Task: estimate the GGA-PBE result for S substituting for Cl in YBi2O4Cl (P4/mmm) (1 in 4) (remark: doubtful: the moment doesn't fit the electron count, so bands are partly filled on this k-mesh).
Answer: total spin magnetic moment of the cell 0.853 μB and largest local spin magnetic moment μ_spin 0.428 μB

Q: What does EAM (force field) give for the W-Mo compound W2Mo5 (C2/m)?
A: The shear modulus (VRH average) is 132.8 GPa, the VRH-averaged elastic modulus E is 346.7 GPa, the ν_VRH is 0.305, the polycrystalline P-wave velocity is 6.097 km s⁻¹, the polycrystalline transverse sound velocity is 3.228 km s⁻¹ and the ΘD (elastic) is 428.3 K.

Task: estimate the DFT-LDA result for Cd2SeTe (11-20) (P3m1) (8.8 Å slab).
Answer: ionization energy 5.72 eV

Q: What does GGA-PBE give for Sn2SiGe3 (100) (Imm2) (H-terminated 4.2 Å slab)?
A: The calculated band gap is 1.15 eV.

Q: What does optB88-vdW give for the (10-10) face of La-Sn compound La2Sn (P63/mmc) (19.7 Å slab)?
A: The work function is 2.87 eV.

Task: estimate the r²SCAN result for the (11-20) surface of ScAlN2 (P3m1) (6.7 Å film).
Answer: average nearest-neighbour interatomic distance 1.887 Å, height difference between the highest and lowest nuclei in the film 5.232 Å and closest atom–atom distance 1.807 Å

Q: What does HSE06@PBE give for the (10-11) surface of C (R-3) (13.4 Å film, hydrogen-capped)?
A: The calculated direct gap Eg,dir is 4.978 eV.
In the lab, bulk C (diamond) shows a smallest direct gap of 7.3 eV (E0' transition).

Task: estimate the LAK result for the aluminum indium gallium arsenide AlInGaAs3 (P1).
Answer: calculated band gap 1.63 eV

Task: estimate the rev-vdW-DF2 result for a sheet of SnGeSeTe (Pm) (2 layers) (remark: doubtful).
Answer: ionization energy 4.17 eV

Task: estimate the revPBE+D3(BJ) result for CuC2N2S2 (P-1).
Answer: density of states within about 0.4 eV of the Fermi energy 0.264 states/eV per atom

Q: What does PBE+D3(BJ) give for In2NAs (P3m1)?
A: The density of states within about 0.4 eV of the Fermi energy is 0.185 states/eV per atom.

Q: What does GGA-PBE give for VSiC2 (11-20) (P3m1) (4.7 Å slab)?
A: The density of states within about 0.2 eV of the Fermi energy is 0.398 states/eV per atom.

Q: What does GGA-PBEsol give for the neutral point defect v_{W} (site 3 of 3) in tungsten molybdenum oxide W3MoO12 (P4) (simulation box of 32 atoms) (remark: doubtful)?
A: The total spin magnetic moment of the cell is 1.993 μB.

Q: What does GGA-PBE give for the point defect Au_{Zn} in C15 HfZn2 (Fd-3m) (substitution level 1/16)?
A: The substitution energy is -0.33 eV.

Q: What does vdW-DF give for a neutral Si vacancy in Mo2SiGe3 (Pmc21) (24-atom cell)?
A: The density of states within about 0.4 eV of the Fermi energy is 0.409 states/eV per atom.

Task: estimate the GGA-PBE result for the (11-20) face of gallium aluminum phosphide GaAl4P5 (R3m) (7.8 Å slab).
Answer: electron affinity (EA) 4.30 eV

Task: estimate the DFT-LDA result for HgSbTe2 (11-20) (P-6m2) (5.2 Å slab).
Answer: calculated band gap 0.00 eV

Task: estimate the GGA-PBE result for the point defect Ni_{Pt} in Pt-Cu compound PtCu2 (Immm) (x_Ni = 11.1%).
Answer: a 2.716 Å, cell parameter along the b axis 3.638 Å, c 7.946 Å, average distance from the impurity site to the 12 nearest atoms 2.609 Å and relative change in volume per atom -1.401 %

Task: estimate the PBEsol+D3 result for a 2D form of tetragonal barium tetrafluorostannate (1-layer).
Answer: ionization energy 5.61 eV

Q: What does PET-OMat-S (machine-learned potential) give for Ga2Sb2SeSTe4 (Imm2)?
A: The mean atomic volume is 27.6 Å³/atom.

Q: What does r²SCAN give for Ta3CN2 (010) (Imm2) (9.0 Å slab)?
A: The work function is 4.71 eV.

Q: What does SevenNet-l3i5 (machine-learned potential) give for Mg2Bi3SbO12 (Cmm2)?
A: The mean atomic volume is 13.0 Å³/atom.

Task: estimate the GGA-PBE result for NaCl-type scandium monosulfide (110) (3.6 Å slab) (remark: doubtful: it includes the strain energy of another functional's geometry).
Answer: surface energy 0.96 J m⁻²

Q: What does optB88-vdW give for a 2D form of Ti2Cl3Br3 (Cm) (1-layer)?
A: The net magnetization is 0.25 μB/atom.